Calculated properties

(101)-oriented alpha-cristobalite SiO2 with 4.9 Q3 Si-OH surface sites per nm², band of the Si-O stretch of OH bonded to Si (mixed with the bend of OH bonded to Si; motion of the slab's own bonds; the higher in wavenumber of 2 such; 2 modes per cell) at the reacting site after the step O-SiMe3* + AlMe2(OiPr) → O-AlMe(OiPr)* + SiMe4 (earlier: SiMe3(NMe2) binds at O-H and loses NMe2 as HNMe2), lateral cell size 1.6 nm²; r²SCAN+rVV10 (remark: the product may have lower forms); ⟨d⟩ of the stretching bonds 1.609 Å; Cartesian force constant of the bonded pair projected onto the bond axis 29.1 eV/Å²; portion of the band attributable to the stated motion 53 %